Task: estimate the r²SCAN+rVV10 result for the reaction Hf(NMe2)3* + F* → Hf vacancy + HfF(NMe2)3(g) at a top Hf atom (originally bonded to 6 F) on (-111) facet of HfF4 (1.78 nm² surface cell) (remark: not checked against measurements; a state may be metastable).
Answer: energy to desorb the etch product 3.61 eV